Calculated properties

Task: estimate the r2SCAN's bands fitted to HSE06's (with spin-orbit coupling) result for GePbSn2Te4 in No. 8 (temperature: 600, bands: hse06, doping: 19).
Answer: HSE06+SOC band gap of the bands used (negative for band overlap) 0.41 eV

Task: estimate the r2SCAN result for BeNO2P in No. 9.
Answer: atomic volume 10 Å³/atom

Task: estimate the r2SCAN result for CoMn3Pd2 in No. 164.
Answer: bulk elastic modulus 151 GPa

Task: estimate the r2SCAN+U result for the (10-10) facet of Ba3HfSe9Ta2 in No. 194.
Answer: ionization energy 4.6 eV

Q: What does PBEsol give for BC3Sc2Zr in No. 123?
A: The atomic volume is 12 Å³/atom.

Task: estimate the r2SCAN result for the (1 0 0) facet of Ba2O5Sc2 in No. 55.
Answer: E_surf 0.9 J/m^2

Task: estimate the r2SCAN+U result for CoCs4O6Ti in No. 12.
Answer: enthalpy of formation -2.0 eV atom⁻¹

Task: estimate the r2SCAN result for the (1 0 1) facet of orthorhombic AgCNS in No. 58.
Answer: E_surf 0.1 J/m^2